DFT results

Crystal & Space group & System & Method & Near-Fermi-level density of states (DOS, window half-width ≈ 0.4 eV) [states/eV per atom] \\
\hline
ordered TiCoCuGa0.5Al0.25In0.25 & I-42m & - & DFT (LDA) & 0.793 \\
Hf4C2AsS & P-6m2 & - & OFR2 & 0.346 \\
V-Pd-Ni compound VPdNi4 & F-43m & point defect N_i^×, 24-atom supercell & DFT-HSE06 & 0.578 \\
Y-Ag-In compound Y5Ag2In & I4/mcm & point defect Mg_In, 1 out of 4 & HSE03 & 1.022 \\